Simulation summary

TaTlF₆ (space group R-3m) by SevenNet-0 (machine-learned potential) -> G_Hill 6.95 GPa, E_Hill 18.69 GPa, elastic constant C11 38.23 GPa, elastic constant C12 22.21 GPa, elastic constant C13 10.40 GPa, elastic constant C33 25.83 GPa
MgZrO3 (space group R-3), (11-20) surface, 10.7 Å film by OFR2 -> conduction band minimum below the vacuum level 2.6 eV